the reaction Ru(CH3C(CH2)C(CH2)CH2)* → Ru* + CH3C(CH2)C(CH2)CH2* on Ru(10-15) by optB88-vdW//rev-vdW-DF2 (remark: the same calculation in rev-vdW-DF2 missed its lab check; the saddle has no imaginary mode on a rigid slab; the barrier may be far too high, as the path may not begin at the reactant's lowest pose) -> activation energy (E_a) relative to the adsorbed reactant state 0.85 eV
reaction Mo(PhEt)2* → Mo(cyclo[C(CHCH3)CHCHCHCHCH])(PhEt)* + H* on Mo(110) precovered with 4.6 H per nm², 1.75 nm² cell, PhEt: ethylbenzene by RPBE//rev-vdW-DF2 (remark: the reactant is unbound in this method, so this means little) -> activation energy (E_a) relative to the adsorbed reactant state 0.31 eV
the reaction Ti(CH3CH(CH3)O)(CH3C(CH3)O)* → Ti(CH3CH(CH3)O)* + CH3C(CH3)O* on Si-terminated C49-TiSi2(021) (axes a < c < b) by rev-vdW-DF2 (remark: this method missed its lab check; the surface itself rearranges) -> activation energy (E_a) relative to the adsorbed reactant state 1.06 eV
decomposition of adsorbed CCH₂CH₂CCCHCHC to adsorbed CCH₂CH₂C and adsorbed CCHCHC on Ir(111) with 5.8 preadsorbed O atoms per nm², 1.03 nm² cell by r2SCAN+rVV10//rev-vdW-DF2 (remark: the same calculation in rev-vdW-DF2 missed its lab check on clean surfaces' barriers; the layer rearranges into a higher form than its reference, and a lower one may exist; the barrier may be too high, as the path starts above the reactants' lowest state) -> activation energy (E_a) relative to the adsorbed reactant state 1.61 eV
surface reaction AlHBr₂* → AlBr₂* + H* on the Al-terminated γ-TiAl(110) surface by r2SCAN+rVV10//rev-vdW-DF2 (remark: the same calculation in rev-vdW-DF2 missed its lab check; the slab's lower magnetic state isn't used) -> activation energy (E_a) relative to the adsorbed reactant state 0.17 eV, energy of the activated complex relative to the reactant in the gas phase -2.15 eV
elementary step SiCl₂I* + * → SiCl₂* + I* on tetragonal MoSi₂(112) with Si termination by rev-vdW-DF2 (remark: this method missed its lab check) -> activation energy (E_a) relative to the adsorbed reactant state 0.12 eV
reaction Mo(OH)* → Mo* + OH* on Mo/N-terminated β-Mo2N(001) by RPBE//rev-vdW-DF2 -> activation energy (E_a) relative to the adsorbed reactant state 1.17 eV
reaction Al(acac)(CH3)2* → Al(acac)(CH3)* + CH3* on Rh(211), acac: acetylacetonate by optB88-vdW//rev-vdW-DF2 (remark: the same calculation in rev-vdW-DF2 missed its lab check; an earlier saddle may be higher; the top lies below the separated reactants or products) -> activation energy (E_a) relative to the adsorbed reactant state -0.01 eV, energy of the activated complex relative to the reactant in the gas phase -2.17 eV